DFT results

Fe<sub>10</sub>CoPd (C2/m) | TM | total magnetic moment per atom 2.36 μB per atom
Cr4ZnGaS8 (I-4m2), neutral Cr vacancy, 28-atom cell | GGA-PBEsol | N(E) within ~0.4 eV of E<sub>F</sub> 0.191 states/eV per atom | near-E<sub>F</sub> spin polarization 68.86 % | total magnetic moment per cell 19.64 μ_B | max. atomic spin moment m<sub>s</sub> 2.716 μ_B
Hf3TiS7Se (Cm), neutral S vacancy (site 3 of 7), 36-atom cell, from the pure elements | rVV10 | formation energy 3.21 eV
ordered RbBe<sub>4</sub>As<sub>2.5</sub>P<sub>0.5</sub> (P2/m) | HLE17 | conduction-band effective mass 0.36 m_e